## InBAlN3 [P21, No. 4], -2.4% [010] uniaxial strain
PBEsol results
volume per atom: 10 Å³ per atom